DFT (PBEsol) predicts that Mg4Hf3ZrNi8 (I4/mmm) has a DOS within ~0.4 eV of E$_{F}$ of 0.714 states/eV per atom and a mixing enthalpy with respect to P4/mmm MgZrNi$_{2}$ and P4/mmm MgHfNi$_{2}$ of 0.419 meV/atom.